HSE06 on r²SCAN geometries gives an O atom (bonded to 3 In; 3.34 Å from the defect) at an O vacancy holding one H (charge +1; as H on metal; the missing O was bonded to 2 In, 1 Ga and 1 Zn; nearest metals Ga at 2.0 Å, In at 2.0 Å, In at 2.5 Å, Zn at 2.8 Å and Zn at 3.5 Å) in amorphous InGaZnO4 of low density (4.75 g/cm³) (remark: such values missed their lab check; a learned potential made the glass) a quadrupole coupling C_Q of ¹⁷O of 6.14 MHz.

r²SCAN ΔSCF on r²SCAN+rVV10 geometries gives a surface Pt atom (bonded to 9 Pt, and to Ru of the adsorbate; 0.1 Å above the adsorbate-free surface's top heavy atom) beside the adsorbed product of the step RuO4 → RuO3* + O* on bare Pt(111) surface (0.94 nm⁻² coverage) (remark: its lab check passed, but had no case like this; the program warned about the relaxation's electronic state; the product may have lower forms) a core-level Pt 4f7/2 binding energy (from the Fermi level, calibrated to one measured line) of 71.18 eV, a core-level Pt 4f7/2 binding-energy shift (relative to the substrate's own line) of 0.12 eV, an initial-state part of the Pt 4f7/2 shift (relative to the substrate's own line) of -0.06 eV and a final-state (screening) part of the Pt 4f7/2 shift (relative to the substrate's own line) of 0.18 eV.

r²SCAN on HSE06 geometries gives a substitutional phosphorus impurity at the silicon site complexed with a substitutional fluorine impurity at the carbon site in 4H-carborundum (4H polytype, charge +1, spin 1/2, on the hexagonal site of Si and the quasi-cubic site of C, about C1 symmetry, nucleus: F with 2 Si at 1.77 Å, part of the defect, 2.58 Å from the atom with the most spin) (remark: in a test radical the isotropic part was over 25% off the all-electron value) an isotropic ¹⁹F hyperfine coupling a of 437 MHz and an axial ¹⁹F hyperfine coupling b (A∥ = a + 2b) of 41.3 MHz.

ωB97M-V//r²SCAN+rVV10 gives the reaction N-H* + ZrCl4 → N-ZrCl3* + HCl (first ligand exchange) on β-Si3N4(0001) with 6.0 NH2 and 6.0 NH per nm² (1.50 nm² cell) (remark: r2SCAN+rVV10 missed its lab check on barriers; a higher saddle may lie on the way; other bonds change too) an activation barrier (from the adsorbed state) of 0.94 eV and an overall barrier (largest rise from any state to a later one, desorption included) of 1.16 eV.

rev-vdW-DF2 on r²SCAN+rVV10 geometries predicts that Ta/1H-WS2 free-standing monolayer with one S2 double vacancy, both S atoms of a column removed (one Ta atom) (remark: not checked against measurements) has a barrier to pass through the sheet from where it lands of 4.24 eV.

RPBE//rev-vdW-DF2 predicts that N2H4* + F* → NH2NH* + HF* on Mo(110) predosed to 10.7 F per nm² (supercell area of 1.12 nm²) (remark: an adsorbed state may be short-lived; the layer has a lower arrangement that the search missed; the layer rearranges into a higher form than its reference, and a lower one may exist) has a reverse activation barrier from the separately adsorbed products of 0.87 eV.

r²SCAN+rVV10 predicts that the reaction AsH2* + H* → AsH* + H2(g) (elimination from an adsorbed fragment; the group's H leaves with the other site's H) at neighbouring atoms of two dimers in one row (Ge-AsH2 and Ge-H) on otherwise H-passivated Si(001)-2×1 surface (2.36 nm² supercell) (remark: not checked against measurements) has a reaction energy (to the separated products) of 1.02 eV.

RPBE gives Cl substituting for Co at the coincidence interface of B20 CoSi(001) with Ta-terminated WC-type TaN(0001) (A = 1.54 nm² per solute, coincidence lattice of 8:21 surface meshes, azimuthal rotation 0°, TaN strained by -0.5% and -1.5%) (remark: the same calculation in r2SCAN missed its lab check; an idealized interface, with no sites tried inside the TaN; the interface was relaxed in a higher electronic state; the host has moments that may be an artifact; the conductor would break within itself first) a Rice-Wang change in the work of separation per solute atom (negative if embrittling) (solute on the TaN fracture surface) of -5.76 eV.